1. CaO6V2 (C2/m), temperature: 300: HSE06 hybrid DFT κL,c (300 K, BTE, HSE06) 3.00 W/(m·K)
2. ordered In0.75Al0.25P (P-43m), temperature: 300, grain: 2: HSE06 hybrid DFT κL,c (300 K, BTE, HSE06) 40.85 W/(m·K)
3. AgInMg2Se4 (Pmn2_1), temperature: 300: HSE06 hybrid DFT κL,c (300 K, BTE, HSE06) 2.68 W/(m·K)
4. HT-clinoenstatite MgO3Si, temperature: 300: HSE06 hybrid DFT κL,c (300 K, BTE, HSE06) 10.38 W/(m·K) [experiment: MgO3Si (enstatite, Pbca): thermal conductivity = 4.34 W/(m K) (293 K)]
5. CdMg2Se4Zn (I-42m), temperature: 300: HSE06 hybrid DFT κL,c (300 K, BTE, HSE06) 6.82 W/(m·K)
6. ε-FeSi (P213), temperature: 300: HSE06 hybrid DFT κL,c (300 K, BTE, HSE06) 34.11 W/(m·K) [experiment: thermal conductivity = 10 W/(m K) (298 K)]
7. HfZrS6 (Pm), temperature: 300: HSE06+D3 κL,c (300 K, BTE, HSE06) 2.37 W/(m·K)
8. AlAsGa2Se3 (Cm), temperature: 300: HSE06 hybrid DFT κL,c (300 K, BTE, HSE06) 6.39 W/(m·K)